DFT results

Q: What does SCAN give for rhombohedral ScC3O6H3 in R3m?
A: The average electron effective mass is 1.19 m_0.

Q: What does PBEsol give for Rb2AuI3Br2 in P-1 (remark: doubtful: the gap is so narrow that the bands may be inverted)?
A: The average electron effective mass is 0.07 m_0.